amorphous InGaZnO4 (cooled at 3 K/ps), O atom (bonded to 1 In, 2 Ga and 1 Zn; 3.17 Å from the defect) at interstitial H (charge -1; as H on metal; nearest metals Zn at 1.7 Å, Ga at 1.8 Å, Ga at 3.0 Å, Zn at 3.3 Å and Ga at 3.3 Å); r2SCAN (remark: such values missed their lab check; a learned potential made the glass; usually not the lowest form at this charge; includes a lasting rearrangement of the glass); ¹⁷O C_Q: -2.82 MHz; quadrupole asymmetry parameter η: 0.25